r2SCAN with semicore states run on low-density a-InGaZnO₄ (ρ = 5.24 g/cm³), O atom (bonded to 2 Ga and 1 Zn at 1.84 to 2.02 Å), defect-free, quenched sample 7 (remark: such values missed their lab check; a learned potential made the glass) finished: ¹⁷O quadrupole coupling C_Q (eQV_zz/h) = 5.34 MHz